We ran r²SCAN on orthorhombic CaPdH (Cmcm) and found that its formation energy is -0.59 eV/atom.
We ran r2SCAN+rVV10 on orthorhombic GeAsSe (Pnna) and found that its formation energy is -0.20 eV/atom.
We ran r²SCAN on MnFeO4 (Cmmm) and found that its formation energy is -1.69 eV/atom.
We ran r2SCAN+rVV10 on cubic Tl2TeCl6 (Fm-3m) and found that its formation energy is -1.03 eV/atom.
We ran r2SCAN+rVV10 on trigonal IrTeI (P-3m1) and found that its formation energy is -0.21 eV/atom.
When trigonal Mg6IrGe2H6 (P-3m1) is calculated with r²SCAN, the formation energy is -0.32 eV/atom.
We ran r2SCAN+D4 on GaPBr4Cl4 (P-4m2) and found that its formation energy is -0.84 eV/atom.
We ran GGA-PBEsol on tetragonal LuOs2Si2 (I4/mmm) and found that its formation energy is -0.69 eV/atom.